## monoclinic BaSrPuN<sub>3</sub> (C2/c)
r²SCAN results
N 2p PDOS per atom integrated over occupied states: 4.1
occupied N 2p band center relative to the valence band maximum: -2.08 eV

## Y2ZrP3 (I4/mmm)
r²SCAN results
remark: metallic, and in good metals electrons carry most of the heat
B/G ratio: 1.43
compressional wave velocity: 6.56 km/s
S-wave velocity V<sub>S</sub>: 3.94 km/s
mean sound velocity v<sub>m</sub>: 4.36 km/s
Debye temperature θ<sub>D</sub>: 469 K
amorphous limit of the lattice thermal conductivity: 1.0 W/mK